| Compound | Symmetry | Case | Method | Remark | Result |
|---|---|---|---|---|---|
| Fe<sub>4</sub>PdRu | Cmmm, orthorhombic | periodic 1/1 multilayer | revTPSS | - | DOS near E<sub>F</sub> (about ±0.4 eV) 0.915 states/eV per atom; spin polarisation near the Fermi level -15.46 %; maximum site-projected spin moment 2.758 μ_B |
| Cu<sub>3</sub>NRh | Pm-3m, cubic | - | DFT-PBE | doubtful | DOS near E<sub>F</sub> (about ±0.4 eV) 0.653 states/eV per atom; spin polarisation near the Fermi level -20.44 % |
| Ti2TaNbCu2Ru2 | Pmmm | 1 + 1 superlattice | DFT-PBEsol | - | DOS near E<sub>F</sub> (about ±0.4 eV) 0.759 states/eV per atom |
| CNNb<sub>2</sub> | Pmm2, orthorhombic | - | DFT (LDA) | - | DOS near E<sub>F</sub> (about ±0.4 eV) 0.513 states/eV per atom |
| PtPdSiGe | Pmc21 | 1 + 1 superlattice | SCAN | - | DOS near E<sub>F</sub> (about ±0.4 eV) 0.260 states/eV per atom |
| ordered Ti<sub>3</sub>Al<sub>0.5</sub>In<sub>0.5</sub>C | P4/mmm, tetragonal | periodic 1/1 multilayer | DFT-PBEsol | - | DOS near E<sub>F</sub> (about ±0.4 eV) 0.686 states/eV per atom |
| Mo<sub>6</sub>NbW | Pmmm, orthorhombic | periodic 1/1 multilayer | PBE+SOC | - | DOS near E<sub>F</sub> (about ±0.4 eV) 0.541 states/eV per atom |
| TiReS₂TeSe | P3m1, No. 156 | 1 + 1 superlattice | DFT (LDA) | - | DOS near E<sub>F</sub> (about ±0.4 eV) 0.789 states/eV per atom |
| ZrN | P63/mmc | - | TPSS | - | DOS near E<sub>F</sub> (about ±0.4 eV) 0.270 states/eV per atom |
| Al<sub>2</sub>CoCu | P2<sub>1</sub>, monoclinic | - | LAK | - | DOS near E<sub>F</sub> (about ±0.4 eV) 0.314 states/eV per atom |
| Mg2Cu4SnSi | P-3m1 | 2 + 2 superlattice | SCAN | - | DOS near E<sub>F</sub> (about ±0.4 eV) 0.207 states/eV per atom |
| ordered Zr<sub>0.5</sub>Ti<sub>0.5</sub>Se<sub>2</sub> | P-3m1, trigonal | periodic 2/2 multilayer | DFT (LDA) | - | DOS near E<sub>F</sub> (about ±0.4 eV) 0.291 states/eV per atom |
| CuPt-ordered InAs<sub>0.5</sub>Sb<sub>0.5</sub> | - | - | DFT-r2SCAN | - | DOS near E<sub>F</sub> (about ±0.4 eV) 0.054 states/eV per atom |
| ordered Zr<sub>0.5</sub>Ti<sub>0.5</sub>Si<sub>0.5</sub>Ge<sub>0.5</sub> | Pm, monoclinic | periodic 1/1 multilayer | DFT-PBE | - | DOS near E<sub>F</sub> (about ±0.4 eV) 0.388 states/eV per atom |
| BaNiPdAs2 | P21/m | 1 + 1 superlattice | DFT-r2SCAN | - | DOS near E<sub>F</sub> (about ±0.4 eV) 0.616 states/eV per atom |
| Mg3Sb2As2P2 | Cmm2 | 1 + 1 superlattice | DFT-PBEsol | - | DOS near E<sub>F</sub> (about ±0.4 eV) 0.253 states/eV per atom |
| B<sub>2</sub>FeNi | Pmc2<sub>1</sub>, orthorhombic | - | DFT-PBEsol | - | DOS near E<sub>F</sub> (about ±0.4 eV) 0.404 states/eV per atom |
| TiNbCo2Pt2Al2 | Pmmm | 1 + 1 superlattice | DFT-r2SCAN | doubtful: the average over energy may be far from the value at the Fermi level itself, and can even change the other way | DOS near E<sub>F</sub> (about ±0.4 eV) 0.885 states/eV per atom |
| Hf2S2TeSe | P3m1 | - | PBE+D3(BJ) | - | DOS near E<sub>F</sub> (about ±0.4 eV) 0.166 states/eV per atom |
| ordered W<sub>0.5</sub>Mo<sub>0.5</sub>Co<sub>3</sub> | P-6m2, hexagonal | - | DFT-r2SCAN | - | DOS near E<sub>F</sub> (about ±0.4 eV) 0.761 states/eV per atom; spin polarisation near the Fermi level -3.27 %; maximum site-projected spin moment 0.929 μ_B |
| AlGaCO | R3m | 2 + 2 superlattice | DFT-PBEsol | doubtful | DOS near E<sub>F</sub> (about ±0.4 eV) 0.104 states/eV per atom |
| AuPtY<sub>2</sub>Zn<sub>2</sub> | P4mm, tetragonal | periodic 1/1 multilayer | DFT-PBEsol | - | DOS near E<sub>F</sub> (about ±0.4 eV) 0.409 states/eV per atom |
| CN<sub>2</sub>NbTaTi | P1, triclinic | periodic 2/2 multilayer | DFT-r2SCAN | - | DOS near E<sub>F</sub> (about ±0.4 eV) 0.406 states/eV per atom |
| GeMoSi | Cmcm, orthorhombic | - | DFT-r2SCAN | - | DOS near E<sub>F</sub> (about ±0.4 eV) 0.129 states/eV per atom |